First-principles data

When Ru on B's site in BN (space group F-43m) (charge +1, no free-carrier scattering, 1e20 defects/cm³) is calculated with PBEsol (partly with r2SCAN force constants) + T-matrix and Boltzmann transport (remark: the same calculation in r2SCAN missed its lab check on dopants that give free carriers; the defect's scattering is probably a little low; from a small supercell, whose images affect the defect strongly), the reduction in lattice thermal conductivity at 300 K is 59 % and the additional thermal resistivity at 300 K is 1.7 m K/kW.
When F on O's site next to a vacancy of Al in α-Al2O3 (space group R-3c) (in its lowest form at each charge) is calculated with r2SCAN meta-GGA (remark: the supercell may bias an open shell's anisotropy; not checked against measurements), the P_min (q = 0), lowest principal value of the elastic dipole tensor Pij (P > 0 for expansion) is 2.5 eV, the intermediate principal elastic dipole component, charge 0 (sign convention: positive = expansive) is 4.9 eV and the maximum eigenvalue of the elastic dipole tensor Pij for q = 0 (positive = expansive) is 6.1 eV.
When the band of the Si-O stretch of O bonded to Hf and Si (mixed with the bend of OH bonded to Hf and Si; one mode per cell) at the reacting site after the step O-HfCl3* + N2H4 → O-HfCl2(NHNH2)* + HCl (earlier: HfCl4 binds at O-H and loses Cl as HCl) on α-cristobalite SiO2(101) with 4.9 single silanols per nm² (1.6 nm² cell) is calculated with rev-vdW-DF2 (remark: not checked against measurements; the product may have lower forms), the infrared band strength per cell for out-of-plane polarisation is 150 km/mol.
When C on O's site in HfO2 (space group Pca21) (charge +3, spin 1/2, on the O site with 4 Hf at a mean 2.18 Å, about C1 symmetry, nucleus: Hf with 6 O at 2.02 to 2.32 Å and 1 C at 2.25 Å, 2.25 Å from the atom with the most spin) is calculated with HSE06 hybrid DFT (remark: the electron may be partly the host's own; the isotropic part lacks core polarization), the ¹⁷⁷Hf A-tensor eigenvalue of smallest magnitude is 41.0 MHz, the ¹⁷⁷Hf principal hyperfine coupling constant (middle by magnitude) is 43.2 MHz and the principal component of A(¹⁷⁷Hf) with the largest absolute value is 75.1 MHz.
We ran r2SCAN meta-GGA on an O atom (bonded to 2 Ga and 1 Zn at 1.83 to 1.96 Å) (the lower in coupling of 2 such) in amorphous InGaZnO_x (In/Ga/Zn molar ratio 1/3/2) (defect-free, quenched sample 7) (remark: such values missed their lab check; a learned potential made the glass) and found that its ¹⁷O quadrupolar coupling constant C_Q is 4.50 MHz and its ηQ is 0.27.
We ran LDA on rescaled PBEsol geometries on the (335) surface of CoSi2 (fluorite structure, unreconstructed, terrace ending in a whole Si-Co-Si layer, vicinal to (111), second lowest-energy edge termination in PBEsol at midway chemical potentials, whose least coordinated atom is Si with 5 neighbours, stoichiometric) (remark: not checked against measurements) and found that its surface energy is 2.2 J m⁻².
When the reaction Mo(CO)6 → MoC6O6(NH2)* (in which the surface's Si-N bond parts, with what it took from the surface in brackets) at a full inhibitor layer of CF3COOH (bound by CF3COOH + NH2* → C2O2F3* + NH3; 3.4 per nm²), less one molecule per cell, on amorphous Si3N4 with 4.3 NH2 and 4.3 NH per nm² (1.16 nm² cell, gas at 10 Pa) is calculated with transition-state theory on rev-vdW-DF2//r2SCAN+rVV10 (remark: not checked against measurements; its edge-sharing tetrahedra may be unusually reactive; one patch of a glass that a learned potential made; the slab has a lower form; with estimated vibrations), the log10 of the net rate per site in s⁻¹ at 150 °C, ignoring competing reactions is -21.1, the log10 of the net rate per site in s⁻¹ at 250 °C, ignoring competing reactions is -17.1 and the log10 of the net rate per site in s⁻¹ at 350 °C, ignoring competing reactions is -14.5.
When the selenium–zirconium neutral-atom pair in isolation (lowest electronic state found, positive if the Zr end is positive) is calculated with scalar-relativistic r2SCAN, the electric dipole moment at an internuclear distance of 1.3 Å is -1.40 D, the electric dipole moment at an internuclear distance of 1.4 Å is -0.34 D, the electric dipole moment at an internuclear distance of 1.5 Å is 0.79 D, the electric dipole moment at an internuclear distance of 1.6 Å is 1.64 D, the electric dipole moment at an internuclear distance of 1.8 Å is 2.94 D and the electric dipole moment at an internuclear distance of 2 Å is 3.97 D.
When the reaction cyclo[CCCH(O)CHCH]* → CHCHCCCHO* on Mo(321) is calculated with RPBE//rev-vdW-DF2, the transition-state energy relative to the adsorbed reactant is 0.44 eV.
We ran rev-vdW-DF2 with HSE06 band edges on an Ag dopant on a Ga site in CuAu-I Ga0.5Al0.5As (an ordered alloy, with the pure elements as reservoirs) (remark: not checked against measurements) and found that its defect formation energy E^f for a mid-gap Fermi level is 2.16 eV and its defect charge state q (EF at midgap) is -1 e.
We ran LAK on r2SCAN geometries on an O atom (bonded to 2 In and 1 Ga; 3.34 Å from the defect) at an O vacancy holding one H (charge -1; as H on metal; the missing O was bonded to 3 In and 1 Ga; nearest metals Ga at 1.5 Å, Zn at 1.9 Å, Ga at 2.2 Å, Zn at 3.2 Å and Ga at 3.3 Å) in InGaZnO4 (amorphous) (remark: such values missed their lab check; a learned potential made the glass; metals trap two of the electrons, and in HSE06 such forms are almost never as stable as charge +1) and found that its ¹⁷O quadrupolar coupling constant C_Q is 4.95 MHz.
When oxygen vacancy near the a-HfO2/a-InGaZn4O7 interface (0.2 Å into the amorphous HfO2 from interface 1, total charge 0, reaction: the O vacancy + H2 → 2 H on its cations) is calculated with RPBE (remark: one path at one site in one model; not checked against measurements), the initial-state energy on the reaction path, measured from the bare neutral site and isolated H2 is 0.99 eV and the relative energy of the final state (zero: separated neutral site and H2 gas molecule) is -0.24 eV.
We ran r2SCAN meta-GGA on He trapped at a vacancy of Cu in CuAl2 (space group I4/mcm) (He next to 10 Al and 3 Cu, one Al atom moved from its own site to a site of Cu) and found that its minimum He-Al distance is 2.51 Å, its minimum He-Cu distance is 2.79 Å and its distance from He to the nearest ideal Al lattice site (vacant) is 0.53 Å.
When CH3C(C)C(C)CH(ads) → CH3CC(ads) + CHCC(ads) on Ru(10-11) is calculated with harmonic transition-state theory on RPBE//rev-vdW-DF2, the log10 kf(200 °C) in s⁻¹ is 5.2, the log10 kf(300 °C) in s⁻¹ is 6.6, the log10 kf(400 °C) in s⁻¹ is 7.7 and the log10 of the site-normalized backward rate constant in s⁻¹ at unit coverages, 300 °C is 0.9.
When the product complex of the vapor-phase ligand redistribution MoO2F2 + AlH3 → MoH(O)2F + AlH2F (singlet) is calculated with ωB97X-D3(BJ), the Al-F bond distance (bond that forms during the reaction) is 1.65 Å and the Al-F Mayer bond order (bond formed by the reaction) is 1.09.
When loss of one I atom from adsorbed SiF2I2 to the surface, forming SiF2I* and I*, on Si-terminated NbSi2(10-12) is calculated with optB88-vdW//rev-vdW-DF2 (remark: not checked against measurements), the ΔrE for separately adsorbed species is -1.51 eV.
We ran r2SCAN-D4//ωB97X-D3(BJ) on the gas-phase dissociative ionization e⁻ + BEt2 → BEt + C2H5⁺ + 2 e⁻ (remark: not checked against measurements) and found that its reaction threshold energy from thermochemistry at 0 K is 11.57 eV.
We ran DFT (PBEsol) on the band of the bend of GeH bonded to three Si (2 modes per cell) at the reacting site after the step AsH3(g) → AsH2* + H* (at neighbouring atoms of two dimers in one row (bare Si and bare Ge)) on clean, 2×1-reconstructed (001) face of silicon (2.4 nm² cell) (remark: the product may have lower forms) and found that its intensity-weighted ⟨ν̃_harm⟩ is 526 cm^-1.
We ran r2SCAN meta-GGA on an O vacancy with added H near the interface of orthorhombic Hf0.5Zr0.5O2(100) on amorphous SiO2 (0.7 Å into the orthorhombic Hf0.5Zr0.5O2 from interface 1) (remark: one site in one model; a metastable level in HSE06; the passivant doesn't stay bonded at the defect; its depth differs with its charge; the same calculation in HSE06 missed its lab check) and found that its defect charge transition energy (+2/+1) above the valence band edge of orthorhombic Hf0.5Zr0.5O2 is 1.11 eV.
When a Cl atom (in Cl3Si; bonded to Si; one of 3 alike) of reacted SiCl4 (split into Cl3Si (on As) and Cl (on Ga)) on clean GaAs(110) (coverage 0.74 per nm²) is calculated with HSE06 ΔSCF on r2SCAN+rVV10 geometries (remark: its lab check passed, but had no case like this; other products may be lower), the Cl 2p3/2 BE (vs. E_vac of the adsorbate-free surface, one-point calibration to experiment) is 204.99 eV.
We ran a collision-limit estimate on CCSD(T)//PBE0-D3(BJ) on the gas-phase reaction Zr(NMe2)3(OtBu) → Zr(NMe2)3 + OtBu (remark: not checked against measurements) and found that its log10 of an upper bound on the high-pressure rate constant in s⁻¹ at 200 °C is -36.0, its log10 of an upper bound on the high-pressure rate constant in s⁻¹ at 300 °C is -26.3 and its log10 of an upper bound on the high-pressure rate constant in s⁻¹ at 400 °C is -19.4.
When h-BN-like GaN with 12.5% Ge and 4.17% compensating vacancies on the cation sublattice, constrained to be planar (stress-free, one quasi-random Ga40Ge6N48 cell) is calculated with r2SCAN meta-GGA (remark: not checked against measurements), the energy difference from the wurtzite phase, E − E_wurtzite is 429.9 meV per formula unit.
When the SiH-NH + OH⁻ reaction (aq, Si–N cleavage, corner site of the Si4(NH)6 cage model of silicon nitride, other corners bearing H) (3 further explicit waters, etchant at 1 mol/L, associative path) is calculated with r2SCAN-D4/SMD//B3LYP-D4 (remark: this method missed its lab check; ωB97M-V's Si-N barriers are far below those from measured etch rates), the maximum Gibbs energy rise from the reactants or any minimum to a later transition state at 25 °C is 42.3 kJ/mol and the log10(k_Eyring/s⁻¹) per bond at 25 °C with 1 mol/L etchant is 5.4.
We ran DFT (PBEsol) on Y,Ta co-doped antipolar orthorhombic Pbca HfO2 with 3.12% Y and 3.12% Ta on the cation sites (stress-free, one quasi-random Hf30YTaO64 cell) (remark: not checked against measurements) and found that its shortest edge length of the pseudo-cubic unit cell is 4.996 Å, its median of the three pseudocubic lattice parameters is 5.051 Å and its max(apc, bpc, cpc) is 5.221 Å.